{"formula": "amorphous InGaZnO₄ quenched at 270 K/ps", "case": "In atom (bonded to 6 O; 2.68 Å from the defect) at an O vacancy holding one H (charge +1; as H on metal; the missing O was bonded to 2 In and 2 Zn; nearest metals Zn at 1.8 Å, Zn at 1.8 Å, In at 2.6 Å, In at 2.7 Å and Ga at 2.8 Å)", "xc": "HSE06 on r²SCAN geometries", "remark": "such values missed their lab check, which had only other elements; a learned potential made the glass", "quadrupole coupling constant C_Q of ¹¹⁵In [MHz]": 346}